Calculated properties

Compound & Symmetry & System & Method & Result \\
\hline
orthorhombic Ca$_{2}$Al$_{2}$O$_{5}$ & Ima2, #46 & C$_{\mathrm{Al}}$ (4-fold site), 1 in 8 & HSE06 hybrid DFT & lattice parameter a 14.60 angstrom; lattice constant b 5.294 angstrom; unit-cell parameter c 5.234 angstrom; doped-site bond distance d$_{avg}$, averaged over the 4 nearest neighbours 1.743 angstrom; relative change in volume per atom -0.390 % \\
monoclinic Cd$_{3}$Zn$_{5}$S$_{2}$Te$_{6}$ & Cm, #8 & Ga$_{\mathrm{Cd}}$ (next to 1 S and 3 Te), 1 in 6 & r2SCAN meta-GGA & lattice parameter a 28.99 angstrom; lattice constant b 4.294 angstrom; unit-cell parameter c 7.546 angstrom; doped-site bond distance d$_{avg}$, averaged over the 4 nearest neighbours 2.626 angstrom; relative change in volume per atom -0.573 % \\
Ca2Ti3O8 & C2/m & Sc substituting for Ca, 1 in 8 & r2SCAN meta-GGA & lattice parameter a 11.02 angstrom; lattice constant b 6.056 angstrom; unit-cell parameter c 5.044 angstrom; doped-site bond distance d$_{avg}$, averaged over the 6 nearest neighbours 2.182 angstrom; relative change in volume per atom -1.363 % \\
Ge3SiC4 & Pm & - & r2SCAN meta-GGA & lattice parameter a 4.649 angstrom; lattice constant b 2.876 angstrom; unit-cell parameter c 7.299 angstrom \\
cubic V$_{3}$PtN & Pm-3m, #221 & - & r2SCAN meta-GGA & lattice parameter a 3.910 angstrom \\
MgRhZn & I4/mmm & - & r2SCAN meta-GGA & lattice parameter a 3.748 angstrom; unit-cell parameter c 13.61 angstrom; D$_{calc}$ 6.689 g cm⁻³; average nearest-neighbor distance 2.583 angstrom; minimum atomic pair distance r$_{min}$ 2.536 angstrom \\
monoclinic YVO$_{4}$ & C2/c, #15 & Na$_{\mathrm{Y}}$, 1 in 4 & r2SCAN meta-GGA & lattice parameter a 7.130 angstrom; lattice constant b 11.26 angstrom; unit-cell parameter c 5.034 angstrom; doped-site bond distance d$_{avg}$, averaged over the 8 nearest neighbours 2.461 angstrom; relative change in volume per atom 1.185 % \\
monoclinic CsCrP$_{2}$S$_{7}$ & C2, #5 & Cl$_{\mathrm{S}}$ (site 1 of 4), 1 in 28 & r2SCAN meta-GGA & lattice parameter a 8.739 angstrom; lattice constant b 9.621 angstrom; unit-cell parameter c 6.933 angstrom; doped-site bond distance d$_{avg}$, averaged over the 2 nearest neighbours 2.573 angstrom; relative change in volume per atom 0.563 % \\